{"compound": "(100) silicon with a 2×1 dimer reconstruction and every dimer atom singly Cl-terminated", "system": "etch step (*Si)2(*SiCl)SiCl → the surface without it + SiCl2(g) (SiCl2 leaving, with its neighbour's Cl; biaxially strained by -2%), 1.14 nm² cell", "method": "RPBE//r²SCAN+rVV10", "remark": "r2SCAN+rVV10 missed its lab check on desorption; for the first to leave a perfect terrace", "reaction energy (to the separated products) [eV]": 3.50}
{"compound": "the reaction CHC* → CH* + C* on Rh(211)", "method": "RPBE//rev-vdW-DF2", "remark": "not checked against measurements", "reaction energy (each species adsorbed separately) [eV]": 0.09}
{"compound": "ring scission on Ru(0001) (*cyclo[BBB] → *BBB)", "method": "rev-vdW-DF2", "remark": "not checked against measurements", "reaction energy (each species adsorbed separately) [eV]": -0.88}
{"compound": "the reaction CHCO* → CHC* + O* on Mo(321)", "method": "rev-vdW-DF2", "remark": "not checked against measurements", "reaction energy (each species adsorbed separately) [eV]": -1.64}
{"compound": "HCO_ads → CH_ads + O_ads step on the Ru/Si-terminated surface of CsCl-type RuSi(110)", "method": "RPBE//rev-vdW-DF2", "remark": "not checked against measurements", "reaction energy (each species adsorbed separately) [eV]": -0.01}
{"compound": "reaction Mo((CH3)3CN)2(NH2)* → Mo((CH3)3CN)2(NH)* + H* on Mo/N-terminated β-Mo2N(001)", "method": "RPBE//rev-vdW-DF2", "remark": "this method puts whole depositions too far uphill; the program warned about an electronic state", "reaction energy (each species adsorbed separately) [eV]": -0.03}
{"compound": "loss of one Br atom from adsorbed SiHBr3 to the surface, forming SiHBr2* and Br*, on Si-terminated Mo3Si(110)", "method": "RPBE//rev-vdW-DF2", "remark": "not checked against measurements", "reaction energy (each species adsorbed separately) [eV]": -1.06}
{"compound": "elementary step SiFCH3* → CH3* + SiF* on CoSi(100) with mixed Co/Si termination", "method": "optB88-vdW//rev-vdW-DF2", "remark": "not checked against measurements", "reaction energy (each species adsorbed separately) [eV]": 0.51}
{"compound": "SiCl2F2(ads) → SiClF2(ads) + Cl(ads) on Si-terminated PtSi(011) (axes b < a < c)", "method": "optB88-vdW//rev-vdW-DF2", "remark": "not checked against measurements", "reaction energy (each species adsorbed separately) [eV]": -1.29}
{"compound": "*W(CO)2 → *W(CO) + *CO on the Si-terminated (112) facet of tetragonal-phase WSi2", "method": "RPBE//rev-vdW-DF2", "remark": "this method puts whole depositions too far uphill", "reaction energy (each species adsorbed separately) [eV]": 1.43}
{"compound": "AlCl4* dissociation to AlCl3* + Cl* on the (110) face of the γ phase of TiAl, Al-terminated", "method": "optB88-vdW//rev-vdW-DF2", "remark": "this method puts whole depositions too far uphill", "reaction energy (each species adsorbed separately) [eV]": -0.27}
{"compound": "the reaction Ir(C2H4)(Cp)* → Ir(C2H4)* + (Cp)* on Ir(111)", "method": "optB88-vdW//rev-vdW-DF2", "remark": "this method puts whole depositions too far uphill", "reaction energy (each species adsorbed separately) [eV]": -0.38}
{"compound": "SiOCH, modeled as methylated amorphous SiO2 with 2.8 Si-CH3 and 1.4 OH per nm²", "system": "reaction O-[C4H12NSi]* + Ru(EtCp)(dmpd) → O-Ru(EtCp)* + [C4H12NSi]dmpd (Ru(EtCp)(dmpd) = (2,4-dimethylpentadienyl)(ethylcyclopentadienyl)ruthenium) at a full inhibitor layer of bis(dimethylamino)dimethylsilane (bound by SiMe2(NMe2)2 + H* → SiC4H12N* + C2H7N; 0.7 per nm²), 1.45 nm² cell", "method": "rev-vdW-DF2//r²SCAN+rVV10", "remark": "not checked against measurements; one patch of a glass that a learned potential made; the slab may have a lower form", "reaction energy (from the separated reactants to the adsorbed products) [eV]": 0.92, "reaction energy (from the separated reactants to the separated products) [eV]": 2.77}
{"compound": "loss of one H atom from adsorbed CH3CH(CH2)CH2 to the Al/Ir-terminated IrAl(110) surface, leaving CH3C(CH2)CH2* and H*", "method": "rev-vdW-DF2", "remark": "not checked against measurements", "reaction energy (each species adsorbed separately) [eV]": -0.59}
{"compound": "loss of one I atom from adsorbed SiClI to the Ni/Si-terminated NiSi(111) surface, leaving SiCl* and I*", "method": "r²SCAN+rVV10//rev-vdW-DF2", "remark": "not checked against measurements; the surface itself rearranges; a bond is so stretched that an adsorbate may be little more than its pieces", "reaction energy (each species adsorbed separately) [eV]": -0.80}
{"compound": "C2H6(a) → 2 CH3(a) over the Si/Ti-terminated Ti5Si3(0001) facet", "method": "rev-vdW-DF2", "remark": "not checked against measurements; the program warned about an electronic state", "reaction energy (each species adsorbed separately) [eV]": -1.85}
{"compound": "hydroxylated m-ZrO2(-111) slab carrying 4.5 bridging OH per nm²", "system": "reaction O-H* + MoO2Cl2 → O-MoO2Cl* + HCl at a full inhibitor layer of aniline (bound by aniline + OH* → C6H6N* + H2O; 2.3 per nm²), less one molecule per cell,, 1.33 nm² cell", "method": "rev-vdW-DF2//r²SCAN+rVV10", "remark": "not checked against measurements", "reaction energy (from the separated reactants to the separated products) [eV]": -0.67}
{"compound": "the reaction SiH3CH3* → CH3* + SiH3* on Sc/Si-terminated ScSi(010) (axes c < a < b)", "method": "optB88-vdW//rev-vdW-DF2", "remark": "not checked against measurements; the program warned about an electronic state", "reaction energy (each species adsorbed separately) [eV]": -0.04}
{"compound": "bare Cu(111)", "system": "reaction HfCp(OMe)3 → Hf(C5H5)(OMe)2* + OMe* (HfCp(OMe)3 = (cyclopentadienyl)trimethoxohafnium), 0.88 nm² cell", "method": "RPBE//r²SCAN+rVV10", "remark": "not checked against measurements", "reaction energy (from the separated reactants to the adsorbed products, with the surface annealed) [eV]": 1.66}
{"compound": "surface step Al(acac)Cl2(ads) → Al(acac)Cl(ads) + Cl(ads) on NiAl(110) (Al/Ni termination)", "system": "acac: acetylacetonate", "method": "RPBE//rev-vdW-DF2", "remark": "this method puts whole depositions too far uphill", "reaction energy (each species adsorbed separately) [eV]": -0.08}
{"compound": "reaction Ni(CH2CCH2)* → Ni* + CH2CCH2* on Ni-terminated δ-Ni2Si(100) (axes b < a < c)", "method": "RPBE//rev-vdW-DF2", "remark": "this method puts whole depositions too far uphill", "reaction energy (each species adsorbed separately) [eV]": 0.02}
{"compound": "the reaction HCN* → CN* + H* on Co(0001)", "method": "r²SCAN+rVV10//rev-vdW-DF2", "remark": "not checked against measurements", "reaction energy (each species adsorbed separately) [eV]": -0.04}
{"compound": "MoI4(ads) → MoI3(ads) + I(ads) on tetragonal MoSi2(110) (Mo/Si termination)", "method": "optB88-vdW//rev-vdW-DF2", "remark": "this method puts whole depositions too far uphill", "reaction energy (each species adsorbed separately) [eV]": 0.26}
{"compound": "loss of one H atom from adsorbed CH3C(CH3)O to the N/Ti-terminated TiN(100) surface, leaving CH3C(CH2)O* and H*", "method": "RPBE//rev-vdW-DF2", "remark": "not checked against measurements", "reaction energy (each species adsorbed separately) [eV]": 0.07}